Calculated properties

crystal; space group; system; functional; remark; electronic density of states near the Fermi level (within about 0.2 eV) [states/eV per atom]
TiNb2Si6; C222; (001) surface, 19.7 Å film; r2SCAN+SOC; -; 0.475
nickel selenide; -; film with its surfaces parallel to the (110) planes, around 9 angstroms thick, outermost selenium swapped out for sulfur; HSE06; -; 0.601
ScHf2N3; No. 164; (10-10)-oriented surface, 5.5 Å thick; r2SCAN; -; 0.343
Ti4CoCu3; No. 107; (100)-oriented surface, 8.6 Å thick; r2SCAN; -; 0.794
ZrPdIn2; Cmcm; (001) surface, 13.9 Å film; HISS; -; 0.381
Pt2PdGe4; No. 166; (11-20)-oriented surface, 4.0 Å thick; AM05; -; 0.590
NiCu2Al; No. 119; (100)-oriented surface, 5.4 Å thick; PBEsol; doubtful; 0.509
MoIr2; No. 62; (100)-oriented surface, 7.1 Å thick; HSEsol; -; 0.768